| compound | system | theory | remark | result |
|---|---|---|---|---|
| the fcc Cu(111) / 7 atomic planes of N-terminated rock-salt TaN(111) / fcc Cu(111) junction | listed from the bottom up, matched at 13:9:13 surface cells, strained by up to 1.5%, each crystal's close-packed rows turned from the last one's by 14° then 14°, the two leads aligned | GGA-PBEsol | the same calculation in r2SCAN missed its lab check; an idealized interface; a layer is distorted or partly rebuilt | W_adh (TaN/upper Cu) 1.23 J/m2 |
| fcc Ir(111) / L12 Al3Sc(111) junction | listed from the bottom up, matched at 13:3 surface cells, strained by up to 1.1%, each crystal's close-packed rows turned from the last one's by 16° | RPBE | the same calculation in r2SCAN missed its lab check; an idealized interface | W_adh, Al3Sc on Ir 3.57 J/m2 |
| interface between fcc Ir(111) and C40-type NbSi2(0001) | listed from the bottom up, matched at 3:1 surface cells, strained by up to 0.9%, close-packed rows parallel | r²SCAN | this method missed its lab check; an idealized interface | W_adh, NbSi2 on Ir 5.20 J/m2 |
| the coincidence interface of Cu(111) with W(110) | matched at 10:8 surface cells, rotated by 5.3°, W strained by -0.3% and -2.3% | r2SCAN+rVV10 | the same calculation in r2SCAN missed its lab check; an idealized interface | Wad 4.44 J/m2 |
| the coincidence interface of Rh(111) with Al-terminated α-Al2O3(0001) | matched at 3:1 surface cells, rotated by 30°, Al2O3 strained by -2.2% and -2.2% | r²SCAN | this method missed its lab check; an idealized interface | Wad 1.43 J/m2 |
| C54 TiSi2(001) / 4 atomic planes of W2N (fcc metal with ordered N in half of its octahedral holes)(001) / C54 TiSi2(001) junction | listed from the bottom up, matched at 7:8:7 surface cells, strained by up to 2.5%, each crystal's close-packed rows turned from the last one's by 14° then 14°, with a the shortest axis and c the longest | RPBE | the same calculation in r2SCAN missed its lab check; an idealized interface; a layer is distorted or partly rebuilt | work of adhesion between the W2N and the upper TiSi2 2.99 J/m2 |
| hcp Ru(0001) / 4 atomic planes of W2N (fcc metal with ordered N in half of its octahedral holes)(001) / hcp Ru(0001) junction | listed from the bottom up, matched at 15:5:15 surface cells, strained by up to 2.4%, each crystal's close-packed rows turned from the last one's by 4° then 4° | RPBE | the same calculation in r2SCAN missed its lab check; an idealized interface; a layer is distorted or partly rebuilt; a lower structure may exist | W_adh (W2N/upper Ru) 3.56 J/m2 |
| L12 Al3Sc(111) / 2 atomic planes of rock-salt TiN(001) / L12 Al3Sc(111) junction | listed from the bottom up, matched at 3:10:3 surface cells, strained by up to 2.3%, close-packed rows parallel, the two leads aligned | RPBE | the same calculation in r2SCAN missed its lab check; an idealized interface | work of adhesion between the TiN and the upper Al3Sc 0.88 J/m2 |
| the N-terminated rock-salt TiN(111) / bcc Mo(110) junction | listed from the bottom up, matched at 9:10 surface cells, strained by up to 0.7%, close-packed rows parallel | r²SCAN | this method missed its lab check; an idealized interface | work of adhesion Wad of the TiN (lower)/Mo (upper) interface 4.62 J/m2 |
| bcc W(110)/CsCl-type RhAl(110) interface | listed from the bottom up, matched at 11:6 surface cells, strained by up to 0.9%, each crystal's close-packed rows turned from the last one's by 9° | RPBE | the same calculation in r2SCAN missed its lab check; an idealized interface | W_adh, RhAl on W 3.26 J/m2 |
| hcp Ru(0001) / C49 HfSi2(001) junction | listed from the bottom up, matched at 17:4 surface cells, strained by up to 1.8%, each crystal's close-packed rows turned from the last one's by 11° | GGA-PBEsol | the same calculation in r2SCAN missed its lab check; an idealized interface | W_adh, HfSi2 on Ru 3.92 J/m2 |
| bcc Mo(110) / 4 atomic planes of hcp Ti(0001) / hcp Ru(0001) junction | listed from the bottom up, matched at 11:10:12 surface cells, strained by up to 3.6%, each crystal's close-packed rows turned from the last one's by 0° then 28° | RPBE | the same calculation in r2SCAN missed its lab check; an idealized interface; a lower electronic state may exist | work of adhesion (between the lower Mo and the Ti) 4.21 J/m²; Ti/upper Ru interface work of adhesion 4.42 J/m2 |
| hcp Ru(0001) / 6 atomic planes of O-terminated rutile RuO2(100) / hcp Ru(0001) junction | listed from the bottom up, matched at 12:5:12 surface cells, strained by up to 3%, close-packed rows parallel | r²SCAN | this method missed its lab check; an idealized interface; a layer is distorted or partly rebuilt | W_adh (RuO2/upper Ru) 2.44 J/m2 |
| coincidence interface of Si-terminated CoSi2(111) with N-terminated WC-type TaN(0001) | matched at 7:12 surface cells, rotated by 10.9°, TaN strained by -2.2% and -2.2% | r²SCAN | this method missed its lab check; an idealized interface; its electronic or magnetic state is unsure; a lower structure may exist; the clean interface may be only metastable; the parted face is only metastable | Wad 3.14 J/m2; interfacial work of separation, each face keeping its own interfacial atoms 3.14 J/m2 |
| fcc Cu(111) capped by fcc Ir(111) | the lowest in energy of 3 small samples, listed from the bottom up, matched at 13:12 surface cells, strained by up to 1.7%, each crystal's close-packed rows turned from the last one's by 16°, with about 50% of the atoms exchanged at random between the two interfacial planes | GGA-PBEsol | the same calculation in r2SCAN missed its lab check; the mixing is imposed, and needn't be stable | work of adhesion Wad of the Cu (lower)/Ir (upper) interface, including the energy of unmixing 3.22 J/m2 |
| the fcc Cu(111) / 1 atomic plane of hcp Ru(0001) / fcc Cu(111) junction | listed from the bottom up, matched at 13:12:13 surface cells, strained by up to 1.8%, each crystal's close-packed rows turned from the last one's by 16° then 16°, the two leads aligned | RPBE | the same calculation in r2SCAN missed its lab check; an idealized interface; a layer is distorted or partly rebuilt; a lower structure may exist | Ru/upper Cu interface work of adhesion 2.86 J/m2 |
| coherent interface of C54 TiSi2(001) with O-terminated α-quartz SiO2(0001) | matched at 1:1 surface cells, rotated by 0.1°, SiO2 strained by -2.9% and -3.4%, with a the shortest axis and c the longest | r2SCAN+rVV10 | the same calculation in r2SCAN missed its lab check; an idealized interface; the partner is strained, as a thick film wouldn't be; the bare oxygen-rich face may have a lower form | Wad 6.40 J/m2; interfacial work of separation, each face keeping its own interfacial atoms 6.76 J/m2 |
| the fcc Rh(111) / one sheet of h-BN / fcc Rh(111) junction | listed from the bottom up, matched at 13:16:13 surface cells, strained by up to 1.8%, each crystal's close-packed rows turned from the last one's by 14° then 14°, the two leads aligned, taking the sheet's zigzag rows | vdW-DF-cx | the same calculation in r2SCAN missed its lab check; an idealized interface; a layer is distorted or partly rebuilt | work of adhesion (between the h-BN and the upper Rh) 1.00 J/m² |
| rock-salt TiC(001) barrier layer of 4 atomic planes between fcc Ir(111) leads | listed from the bottom up, matched at 16:11:16 surface cells, strained by up to 1.3%, each crystal's close-packed rows turned from the last one's by 4° then 4°, the two leads twinned | r²SCAN | this method missed its lab check; an idealized interface; a lower structure may exist | W_adh (TiC/upper Ir) 2.98 J/m2 |
| bcc Mo(110) / Zr-terminated CuAl2-type Zr2Si(110) junction | listed from the bottom up, matched at 10:3 surface cells, strained by up to 1.5%, close-packed rows parallel | RPBE | the same calculation in r2SCAN missed its lab check; an idealized interface | W_adh, Zr2Si on Mo 3.59 J/m2 |
| coincidence interface of Ru(0001) with bcc Ta(110) | matched at 6:5 surface cells, rotated by 19.5°, Ta strained by 0.2% and -1.8% | GGA-PBEsol | the same calculation in r2SCAN missed its lab check; an idealized interface | Wad 5.36 J/m2 |
| coincidence interface of Si-terminated CoSi2(111) with bcc Ta(110) | matched at 5:8 surface cells, rotated by 24.7°, Ta strained by 0.5% and -1.5% | GGA-PBEsol | the same calculation in r2SCAN missed its lab check; an idealized interface | Wad 3.98 J/m2 |
| the bcc Mo(110) / 1 atomic plane of bcc Ta(110) / bcc Mo(110) junction | listed from the bottom up, strained by up to 3.1%, close-packed rows parallel | RPBE | the same calculation in r2SCAN missed its lab check; an idealized interface | Ta/upper Mo interface work of adhesion 5.32 J/m2 |
| Si-terminated fluorite CoSi2(111) / B20 CoSi(001) junction | listed from the bottom up, matched at 5:3 surface cells, strained by up to 2.5%, each crystal's close-packed rows turned from the last one's by 7° | r²SCAN | this method missed its lab check; an idealized interface | work of adhesion (W_adh) between the lower CoSi2 slab and the upper CoSi slab 2.51 J/m2 |